Simulation summary

With PBEsol, we obtain for rhombohedral LiAgPb₂Cl₆ [R3, #146] an electron effective mass m* of 1.37 m₀.

Calculations on cubic NbNi₅ [F-43m, #216] (2 GPa) with OFR2 yield a density of states within about 0.2 eV of the Fermi energy of 0.741 states/eV per atom.

With HSE06, we obtain for LuCo4Au [F-43m] (remark: doubtful) a density of states within about 0.2 eV of the Fermi energy of 0.457 states/eV per atom.

With PBEsol, we obtain for triclinic KRbGa₂F₆ [P1, #1] an isotropic shear modulus μ (Hill approximation) of 9.56 GPa, an E_VRH of 24.56 GPa, a maximum zone-centre phonon frequency ω_max of the modelled cell of 571.4 cm^-1, an E_mix (ref. RbGaF₃ and KGaF₃, both P-1) of 1.889 meV atom⁻¹, a νH of 0.285 and a polycrystalline P-wave velocity of 3.039 km/s.